First-principles data

Q: What does r²SCAN give for aluminum arsenate [#82]?
A: The electron effective mass is 0.57 m0.